Simulation summary

formula	space group	case	theory	remark	result
reaction of Ti(OH)3-NHTi(OH)3 (a model cluster for the oxidized titanium nitride surface) with H2O2 in water that breaks the Ti–N bond without O–O cleavage	-	with 3 extra explicit water molecules and 1 M etchant, route where the new group first attaches to the metal	PBE0-D3(BJ)/SMD//B3LYP-D4	this method missed its lab check; includes the metal's uptake of water; the metal may hold too few waters; forms with a further bridge, which can be much lower, were left out	reactant-complex free energy at 25 °C, referenced to the free reactants -6.0 kJ/mol; Gibbs free energy change at 25 °C from the separated reactants to transition state 1 (Ti-O bond-forming step) -9.0 kJ/mol; Gibbs free energy of the first intermediate (bond intact, new non-water ligand on the metal) relative to the separated reactants at 25 °C -15.5 kJ/mol; relative free energy of the second transition structure (H transfer) at 25 °C, with the sum of the isolated reactants set to zero -7.3 kJ/mol; relative Gibbs energy ΔG of INT2 (bond uncleaved, incoming non-water group bound to the metal, 25 °C, separated reactants as zero) -29.9 kJ/mol; Gibbs energy ΔG of transition state 3 (hydrogen transfer step) with respect to infinitely separated reactants at 25 °C -33.7 kJ/mol
alpha-aluminum(III) oxide	R-3c	C–Y defect pair (C_O–Y_Al), charge +3, spin 1/2, about C1 symmetry, nucleus: O with 1 C at 1.40 Å and 3 Al at 1.94 to 2.11 Å, 1.4 Å from the atom with the most spin	HSE06 hybrid DFT	-	Fermi contact hyperfine coupling a_iso of ¹⁷O -11.3 MHz; A_dip(¹⁷O) (A∥ = A_iso + 2A_dip) -15.9 MHz; ¹⁷O C_Q -7.50 MHz; η 0.40; integrated spin magnetization in the atom's Voronoi volume 0.085 electrons; s-orbital spin population in the atom's PAW sphere 0.002 electrons
the reaction Rh(EtCp)(chd)* → Rh(cyclo[CH2CHCHCHCHCH])(EtCp)* + H* on Rh(111) precovered with 1.3 (EtCp) per nm²	-	1.57 nm² cell, chd: 1,3-cyclohexadiene	rev-vdW-DF2	this method missed its lab check on clean surfaces' barriers; any barrier to entering the layer is left out	E_TS − E(gas-phase reactant) -0.45 eV
bulk diffusion of H in Mo	-	-	r2SCAN meta-GGA	this method missed its lab check	activation energy for diffusion (including any defect formation energy) 0.17 eV
HfO2 + 6.25 at.% Y (cation basis), orthorhombic Pbca, antipolar, with 1.56% of O sites empty to balance the dopant charge	-	in-plane lattice fixed to the polar phase's (001) plane at -3% biaxial strain, most stable orientation of this phase, one Hf30Y2O63 special quasirandom structure	HSE06 on r2SCAN+rVV10 geometries	not checked against measurements	relative energy (polar Pca2_1 film = 0) -88.1 meV per formula unit
elemental ruthenium	P6_3/mmc	brittle cleavage along a (0001) sheet of Hf solutes occupying Ru lattice sites, 3.95 Hf atoms/nm² (1 per 4 primitive surface cells), charge-neutral supercell, cleaved between atomic layers 2.13 Å apart	r2SCAN meta-GGA	-	rigid-body separation energy E_sep at a crack opening of 2.2 Å 5.082 J/m2; decohesion energy for complete rigid separation 5.594 J/m2
OH/H-terminated Si(100)-(2×1) (one of each per dimer, all OH on the same side of the dimer row)	-	Si atom (in SiH2; bonded to 2 H, and to O and Si of the surface) of reacted SiH2 (turned into H3OSi (with OH from the slab, on Si)), adsorbate coverage of 0.85 per nm²	PBEsol ΔSCF on r2SCAN+rVV10 geometries	not checked against measurements; the surface is metastable, as it has a lower form; other products may be lower	shift in Si 2p3/2 core ionisation energy relative to silicon attached to 2 H in SiH2 gas -3.45 eV
amorphous oxide of In and Zn in the atomic ratio 2:1	-	In atom (bonded to 5 O; 2.97 Å from the defect) at interstitial H (charge -1; as H on metal; nearest metals Zn at 1.7 Å, In at 2.1 Å, In at 2.2 Å, In at 3.0 Å and In at 3.0 Å)	HSE06 on r2SCAN geometries	such values missed their lab check, which had only other elements; a learned potential made the glass; usually not the lowest form at this charge; the sign means little, as η is near 1	¹¹⁵In NQCC (C_Q) -162 MHz
perovskite CaTiO3 with 4 Nd for Ca and 4 Al for Ti in 8 formula units	-	one quasi-random cell, stress-free, space group P1	r2SCAN+rVV10	not checked against measurements	effective number of neighbours coordinating neodymium 9.2; maximum atomic displacement of Nd relative to its ideal position 0.17 Å; average length of the bonds to titanium 1.939 Å; shortest Ti–X bond (X = any bonded atom) 1.880 Å; effective number of neighbours coordinating titanium 5.9; maximum atomic displacement of Ti relative to its ideal position 0.07 Å
clean (110) facet of RuAl	-	ordered monolayer of the phosphonic acid C6H7O3P (R-PO(OH)2 → RPO3H* + ½ H2, R = phenyl), packing density 3.19 molecules/nm², 2 per supercell	rev-vdW-DF2	this kind of calculation missed its lab check; r2SCAN+rVV10's magnetism here may be an artefact; a ring has leant over, and binds through its carbons	z_max(molecules) − z_max(uncoated surface), excluding H atoms 5.1 Å
monoclinic hafnium(IV) oxide	P2_1/c	substitutional Pd impurity at the Hf site (Pd_Hf), charge -1, spin 1/2, about C1 symmetry, nucleus: O with 1 Pd at 1.97 Å and 2 Hf at 2.02 to 2.11 Å, 1.97 Å from the atom with the most spin	HSE06 hybrid DFT	-	Fermi contact hyperfine coupling a_iso of ¹⁷O -15.9 MHz; A_dip(¹⁷O) (A∥ = A_iso + 2A_dip) -4.22 MHz; ¹⁷O C_Q -6.13 MHz; η 0.22; integrated spin magnetization in the atom's Voronoi volume 0.021 electrons; s-orbital spin population in the atom's PAW sphere 0.002 electrons
reactant complex of the gas-phase abstraction Rh(MeCp)(chd) + OH → Rh(cyclo[CH2CHCHCHCHCH])(MeCp) + H2O	-	doublet; chd: 1,3-cyclohexadiene	ωB97M-V//ωB97X-D3(BJ)	not checked against measurements	H − H(separated reactants) at 298 K -135.0 kJ/mol
bromellite (beryllium monoxide)	-	F–vacancy defect pair (F_O–V_Be), most stable configuration of each charge state	HSE06 hybrid DFT	not checked against measurements	lowest principal value of the force dipole tensor at defect charge q = 0 (positive when it dilates the crystal) 1.8 eV; P_2 (q = 0), elastic dipole tensor eigenvalue with P_1 ≤ P_2 ≤ P_3 (positive for expansion) 5.0 eV; maximum eigenvalue of the elastic dipole tensor P_ij for q = 0 (positive = expansive) 5.5 eV
pristine CoSi2(111) terminated by a complete Si–Co–Si triple layer	-	surface Co atom (bonded to H and 7 Si, and to C of the adsorbate; 0.4 Å below the adsorbate-free surface's top heavy atom) beside intact adsorbed NiCp2, adsorbate coverage of 0.91 per nm²	r2SCAN ΔSCF on r2SCAN+rVV10 geometries	its lab check passed, but had no case like this; partly dissociated, with a bond stretched by over 18%; its calibration, in a metal, may not carry over	Co 2p3/2 binding energy (referenced to the Fermi level, calibrated to one measured line) 778.45 eV
rutile tin(IV) oxide	P4_2/mnm	Zn–vacancy defect pair (Zn_Sn–V_O), charge +1, spin 1/2, about Cs symmetry, nucleus: Sn with 6 O at 1.99 to 2.17 Å, 2.17 Å from the atom with the most spin	HSE06 hybrid DFT	the isotropic part lacks core polarization	principal ¹¹⁹Sn hyperfine coupling constant of smallest magnitude 117 MHz; ¹¹⁹Sn HFC tensor principal value (second largest in magnitude) 122 MHz; A(¹¹⁹Sn) principal value (largest in magnitude) 139 MHz
hydroxylated anatase TiO2(001) with 4.7 terminal OH/nm²	-	reaction O-H* + GaMe3 → O-GaMe2* + CH4 (first ligand exchange), cell cross-section 1.28 nm² parallel to the surface	r2SCAN+rVV10	-	transition-state Bader charge of the reacting Ga atom 1.44 e; transition-state Bader charge of the reacting C atom -0.49 e